Bi3InSb2Te9, Hf substituting for Sb (site 2 of 2) in a sheet, 1 in 4 by PBEsol → lattice constant a 4.283 Å, lattice constant b 11.33 Å, height between the outermost atoms 7.486 Å, mean distance from the doped site to its 6 nearest neighbours 2.896 Å, change in area per atom -0.213 %